DFT results

trigonal Zr₂C (zirconium carbide) in P3̄m1, No. 164 was studied in r2SCAN, where its bulk modulus equals 125 GPa.

monoclinic TlCl₃ (thallium chloride) in C2/m, No. 12 was studied in rev-vdW-DF2, where its bulk modulus equals 14 GPa.

Within PET-OMAD-S (machine-learned potential), rhombohedral ordered Sc₂Sn₀.₇₅Ge₀.₂₅Se in R3̄m, No. 166 is found to have a bulk modulus of 72 GPa.

Within vdW-DF, orthorhombic BrI in Cmcm, No. 63 is found to have a bulk modulus of 7 GPa.

Within PET-OMAD-S (machine-learned potential), tetragonal Ca₅Au₄Ge (calcium gold germanide) in P4/mmm, No. 123 is found to have a bulk modulus of 53 GPa.